First-principles data

| Compound | Space group | System | Functional | Result |
|---|---|---|---|---|
| La3 Pb1 S8 Sb4 Se4 | No. 1 | - | r2SCAN+rVV10 | mean atomic volume 24.9 Å3/atom |
| Ge1 Sc1 Se3 | No. 162 | - | a fit to the RPA's screening (on r2SCAN's bands) | screening parameter μ 1.22 Å⁻¹ |
| Ir1 Nd6 Te5 | No. 12 | - | r2SCAN+rVV10 | bulk modulus 54 GPa |
| Al1 O5 V2 | No. 63 | - | r2SCAN+rVV10 | mass per unit volume 4.14 g cm⁻³; crystal binding energy relative to isolated atoms 6.34 eV per atom |
| Ag3 Ta1 Te4 | No. 121 | - | r²SCAN | ion-clamped dielectric constant (r²SCAN) 10.71 |
| Po3 Zr1 | No. 11 | (001) surface | r2SCAN+D4 | workfunction 4.72 eV |
| Cd3Zn7Al4Se15 | P1 | - | r²SCAN | ion-clamped dielectric constant (r²SCAN) 6.21 |
| Hf7 O48 Pt1 V8 W4 | No. 1 | - | r²SCAN | mean atomic volume 17.2 Å3/atom |
| Cu1 Ga1 Ir4 Ti2 | No. 123 | - | r²SCAN | modulus of elasticity in shear 102 GPa; E 270 GPa |
| O9 Ta3 Y1 | No. 11 | - | r2SCANh | calculated energy gap 4.76 eV |
| Cs8TlPb8Br23 | Cm | - | r2SCAN+rVV10 | mean atomic volume 39.7 Å3/atom |
| Ce1 Hf1 O4 | No. 88 | - | HSE06 | calculated energy gap 3.57 eV |